1. bare r-TiO2(110) (rutile phase), surface Ti atom (bonded to 5 O, and to F of the adsorbate; 1.2 Å below the adsorbate-free surface's top heavy atom; one of 2 alike) beside reacted MoF6 (split into F4MoO (with O from the slab, on O and Ti) and 2 × F (on Ti)), areal coverage of 0.87 per square nanometer: HSE06 ΔSCF on r²SCAN+rVV10 geometries (remark: its lab check passed, but had no case like this; other products may be lower; less sure for a transition metal in a compound) Ti 2p3/2 core-level shift with respect to the substrate line -0.07 eV
2. fully NH-covered TiN(111), with NH on the N sites that continue the bulk lattice, surface Ti atom (bonded to 3 N, and to F of the adsorbate; 0.7 Å above the adsorbate-free surface's top heavy atom) beside adsorbed atomic F, areal coverage of 1.08 per square nanometer: RPBE ΔSCF on r²SCAN+rVV10 geometries (remark: its lab check passed, but had no case like this; an idealized termination; a bond of the surface opens) Ti 2p3/2 core-level shift with respect to the substrate line 0.98 eV
3. bare C54-TiSi2(001), surface Ti atom (bonded to 8 Si, and to P of the adsorbate; level with the adsorbate-free surface's top heavy atom) beside reacted PCl3 (split into P (on Si and Ti) and 3 × Cl (on Ti)), coverage 0.64 per nm²: r²SCAN ΔSCF on r²SCAN+rVV10 geometries (remark: its lab check passed, but had no case like this; the thin slab distorts; the surface is metastable, as it has a lower form; other products may be lower) Ti 2p3/2 core-level shift with respect to the substrate line 0.48 eV, Ti 2p3/2 XPS shift due to initial-state effects, measured from the substrate's own peak 0.77 eV, relaxation contribution to the Ti 2p3/2 chemical shift with respect to the substrate peak -0.29 eV